Computed values

formula  symmetry  system  theory  remark  result
amorphous phase of In-Ga-Zn-O with 2:3:1 cation stoichiometry  -  O atom (bonded to 2 In and 1 Ga; to 3 In and 1 Ga without the defect; 2.73 Å from the defect) at an O vacancy (charge 0; the missing O was bonded to 1 In and 2 Ga; nearest metals In at 1.3 Å, Ga at 1.8 Å, Ga at 2.4 Å, In at 3.3 Å and Zn at 3.5 Å)  r2SCAN  such values missed their lab check; a learned potential made the glass  quadrupole coupling C_Q of ¹⁷O 4.60 MHz; field-gradient asymmetry η 0.55
splitting of surface-bound H$_{2}$O into surface-bound OH and H on the ruthenium (10-15) surface already carrying 1.8 cyclopentadienyl ligands per square nanometer  -  slab area 1.69 × 10⁻¹⁴ cm² per cell  r2SCAN+rVV10//rev-vdW-DF2  the same calculation in rev-vdW-DF2 missed its lab check on clean surfaces' barriers; the clean surface's cell may differ in width  energy of the transition state less that on the clean surface, both relative to the gas 0.35 eV
H$_{2}$O(ads) → OH(ads) + H(ads) on HfSi(210) (Si termination, b < c < a setting)  -  -  harmonic transition-state theory on optB88-vdW//rev-vdW-DF2  the same calculation in rev-vdW-DF2 missed its lab check on barriers  log10 of the forward rate constant in s⁻¹ (200 °C) 8.2; log10 of the forward rate constant in s⁻¹ (300 °C) 8.9; log10 of the forward rate constant in s⁻¹ (400 °C) 9.5; log10 of the backward rate constant in s⁻¹ (300 °C, per site at unit coverages) 2.4; log10 of the reaction probability per collision from the gas (300 °C) 0.0
aqueous protolytic equilibrium [Co(H$_{3}$SiO$_{4}$)(H$_{2}$O)$_{5}$]²⁺ ⇄ [Co(H$_{3}$SiO$_{4}$)(OH)(H$_{2}$O)$_{4}$]⁺ + H⁺  -  ligand, in any protonation state: silicate  PBE0-D3(BJ)/SMD//B3LYP-D4 with no outer waters and a literature proton hydration energy  the same calculation in ωB97M-V/SMD missed its lab check; the method's mean absolute error on like measurements is 4.1 log units  pKa at 25 °C -0.2
amorphous In-Ga-Zn oxide (In:Ga:Zn = 1:1:4)  -  O atom (bonded to 1 In, 1 Ga and 2 Zn; to 1 In, 1 Ga and 1 Zn without the defect; 3.20 Å from the defect) at an O vacancy holding one H (charge -1; as H on metal; the missing O was bonded to 1 In, 1 Ga and 2 Zn; nearest metals Ga at 1.9 Å, Zn at 2.1 Å, In at 2.4 Å, Zn at 2.6 Å and In at 3.3 Å)  HSE06 on r2SCAN geometries  such values missed their lab check; a learned potential made the glass; it may ionize in a larger cell; metals trap two of the electrons, and in HSE06 such forms are almost never as stable as charge +1; the sign means little, as η is near 1  quadrupole coupling C_Q of ¹⁷O -3.55 MHz
beta-Si$_{3}$N$_{4}$  -  pair made of C substituting for Si and Hf substituting for Si, charge -3, spin 1/2, about C1 symmetry, nucleus: N with 1 C at 1.38 Å, 1 Si at 1.70 Å and 1 Hf at 2.03 Å, 1.38 Å from the atom with the most spin  HSE06  -  principal ¹⁴N hyperfine value (smallest in size) -6.34 MHz; principal ¹⁴N hyperfine value (middle in size) -6.95 MHz; principal ¹⁴N hyperfine value (largest in size) 7.89 MHz; core-polarization part of the isotropic ¹⁴N hyperfine coupling -4.01 MHz
substitutional Co on Al sites at the Al$_{3}$Sc(111)/TaN(0001) interface (WC-type TaN, Ta-terminated)  -  solute on an Al site, 3.6 Å from the interface, 0.87 nm²/solute, 1:4 matched surface cells, rotated 0°, TaN strained by -1.6%/-1.6%  r2SCAN  not checked against measurements; an idealized interface, with no sites tried inside the TaN  segregation energy from a substitutional site in bulk Al3Sc (negative if bound) 0.35 eV
interstitial H near the interface of Si3N4 on the polar faces of Al0.25Ga0.75N  -  0.1 Å into the amorphous Si3N4 from interface 2, the N face, (000-1), of Al0.25Ga0.75N against Si3N4, bonded to 1 N at charge +1, bonded to 1 Si at charge -1, Fermi level at the VBM of Al0.25Ga0.75N, against H2 molecules  HISS  one site in one model; not checked against measurements  formation energy (charge +1) -3.90 eV; formation energy (charge -1) 3.08 eV
initially bare amorphous Al2O3, after replacing 0.9 O per nm² by S  -  1.11 nm² cell  r2SCAN+rVV10  from a provisional projection; one patch of a glass that a learned potential made  mean S-Al ICOHP (added S bonded to 2 Al) -6.67 eV; mean S-Al bond order ICOBI (added S bonded to 2 Al) 0.95
reaction CoCp(CO)2* → Co(CO)2* + (Cp)* on Co(0001)  -  -  harmonic transition-state theory on r2SCAN+rVV10//rev-vdW-DF2  the same calculation in rev-vdW-DF2 missed its lab check on barriers; its magnetic state may differ from rev-vdW-DF2's; the path may rise further; only an estimate, as no saddle converged  log10 of the forward rate constant in s⁻¹ (200 °C) 0.4; log10 of the forward rate constant in s⁻¹ (300 °C) 2.6; log10 of the forward rate constant in s⁻¹ (400 °C) 4.2; log10 of the backward rate constant in s⁻¹ (300 °C, per site at unit coverages) 1.5; log10 of the reaction probability per collision from the gas (300 °C) 0.0
F-43m ZnTe host with lithium incorporated at 3.12% of the zinc lattice positions (5.6×10²⁰ cm⁻³)  -  neutral dopants in a periodic supercell, lattice constants fixed at the undoped r2SCAN+rVV10 values, without SOC  r2SCAN  not checked against measurements  shift of the valence band edge on doping (aligned at the host's cores) 0.043 eV; spectral weight kept by the valence band edge 99 %; share of the valence band edge on Li 0.3 %; shift of the conduction band edge on doping (aligned at the host's cores) 0.070 eV; spectral weight kept by the conduction band edge 93 %; share of the conduction band edge on Li 0.1 %
Al diffusion along the symmetrical [1-10] tilt boundary (Σ = 3, (111) boundary plane) in face-centred cubic Rh  -  -  r2SCAN  this method missed its lab check  segregation energy from its most stable site in bulk Rh (negative if bound) -0.08 eV
amorphous InGa$_{3}$Zn$_{2}$O$_{8}$ with an amorphous HfO$_{2}$ overlayer  -  O vacancy with added N (charge +5; 0.3 Å into the amorphous InGa3Zn2O8 from the interface; nearest its centre are N at 0.0 Å, O at 1.2 Å and O at 1.3 Å) in a stack  PBEsol on HSE06 geometries  atoms' shifts narrowly missed their lab check; one small model of the interface; includes a wider rearrangement of the stack; atoms move off their sites  initial-state O 1s binding-energy shift caused by the defect (one atom 3.6 Å from the defect's centre, the higher in value of 2 sorts there) 0.52 eV; initial-state Zn 2p binding-energy shift caused by the defect (one atom 3.6 Å from the defect's centre) 0.80 eV; initial-state O 1s binding-energy shift caused by the defect (mean over 2 atoms 3.7 Å from the defect's centre) 0.46 eV
Al3Sc  Pm-3m  free-standing 2.03 nm diameter [110] nanowire, 110 atoms per repeat, as Al82Sc28  r2SCAN  -  mean change in bond length on relaxing from the ideal cut 0.0 %; largest distance between nuclei across the wire 20.2 Å
Q³ α-cristobalite SiO$_{2}$(101) surface (4.9 SiOH nm⁻²)  -  band of the O-H stretch of weakly hydrogen-bonded OH bonded to Si (the higher in wavenumber of 2 such; 2 modes per cell) at the reacting site before the step O-SiMe3* + AlMe3 → O-AlMe2* + SiMe4 (earlier: SiMe3(NMe2) binds at O-H and loses NMe2 as HNMe2), computational cell 1.6 nm² in area  PBEsol  -  mean length of the stretching bonds 0.980 Å
hydroxylated monoclinic-phase HfO$_{2}$ (001), bridging OH site density 7.6 per nm²  -  reaction O-H* + Ta(NMe2)5 → O-Ta(NMe2)4* + HNMe2 (first ligand exchange), slab model with a 1.06 nm² lateral cell  r2SCAN+rVV10  crowded by its periodic images  Bader charge of the reacting H atom at the transition state 0.57 e; Bader charge of the reacting Ta atom at the transition state 2.73 e; Bader charge of the reacting N atom at the transition state -1.19 e
CoSi$_{2}$  Fm-3m, no. 225  Fe diffusion via vacancies, occupying the Co lattice site, associated with a missing Co atom  optB86b-vdW on r2SCAN geometries  not checked against measurements; an upper bound; a lower path may be missing; activation energies built on it missed their lab check  migration barrier (in all three dimensions) 2.27 eV; top of the highest hop in which the guest moves (above the lowest guest-vacancy pair) 2.06 eV
monoanion [WO$_{2}$(C$_{2}$H$_{4}$O$_{2}$)(OH)(H$_{2}$O)]⁻ in water solution  -  distorted octahedral, singlet, ligand bound by 2 alcohol O; ligand, in any protonation state: ethylene glycol  B3LYP-D4/C-PCM with no outer waters  -  shortest bond length from W to the ligand's alcohol O 1.969 Å; longest bond length from W to the ligand's alcohol O 2.041 Å; shortest bond length from W to oxo 1.751 Å; longest bond length from W to oxo 1.766 Å; bond length from W to hydroxide 1.960 Å; bond length from W to water 2.585 Å
polar Pca2₁ phase of Hf$_{0.5}$Zr$_{0.5}$O$_{2}$ with 6.25 cat.% Na and compensating vacancies on 4.69% of O sites  -  σ = 0, single SQS configuration, Hf$_{15}$Zr$_{15}$Na$_{2}$O$_{61}$  r2SCAN+rVV10  linear only in small fields  mean static permittivity (at fixed strain) 27.1; static permittivity along the long axis a (at fixed strain) 20.9; static permittivity along b (at fixed strain) 23.8; static permittivity along the polar axis c (at fixed strain) 36.6
amorphous InGaZnO4 (cooled at 270 K/ps)  -  Ga atom (neighbours O at 1.83, 1.85, 1.85 and 1.87 Å; nearest metal Ga at 3.02 Å; 2.35 Å from the defect) at interstitial H (charge +1; as a hydroxyl; nearest metals Ga at 2.4 Å, Zn at 2.5 Å, Ga at 3.2 Å, Ga at 3.3 Å and In at 3.4 Å)  r2SCAN  not checked against measurements; a learned potential made the glass; without the cell's charged background, about 0.2 eV higher per unit of positive charge; with the core hole its sign may differ  initial-state Ga 1s binding-energy shift (relative to its element's mean in the defect-free film) 0.44 eV; initial-state Ga 1s binding-energy shift (relative to the same atom without the defect) 0.48 eV
gas-phase dissociation MgCp(iPr)⁻ → MgCp + iPr⁻  -  -  ωB97M-V//ωB97X-D3(BJ)  not checked against measurements; the ion is at best metastable  dissociation energy at 0 K 2.48 eV
(11-20)-oriented α-AlF$_{3}$  -  ligand transfer F* + Hacac → acac* + HF, which hands acac to a top Al atom (originally bonded to 5 F), periodic surface cell, 1.39 nm² in area  ωB97M-V//r2SCAN+rVV10  not checked against measurements  adsorption energy before reaction (negative if bound) -2.45 eV; reaction energy (from the separated reactants to the adsorbed products, before desorption) -2.45 eV; reaction energy (from the separated reactants to the separated products, in the surface's lowest form found) -1.58 eV
hydrogen interstitial in a-In$_{2}$O$_{3}$  -  number of atoms: 180, sample index: 7, Fermi level: CBM, reference: ½H$_{2}$  HSE06 (relaxed in HSE06)  a learned potential made the glass; not checked against measurements  formation energy at the most stable site (charge +1) -1.51 eV
amorphous oxide of In and Ga in the atomic ratio 3:1  -  O atom (bonded to 3 In and 1 Ga; 3.96 Å from the defect) at interstitial H (charge -1; as H on metal; nearest metals Ga at 1.6 Å, In at 2.3 Å, In at 3.0 Å, Ga at 3.4 Å and In at 3.5 Å)  LAK on r2SCAN geometries  such values missed their lab check; a learned potential made the glass; usually not the lowest form at this charge; includes a lasting rearrangement of the glass  quadrupole coupling C_Q of ¹⁷O -2.46 MHz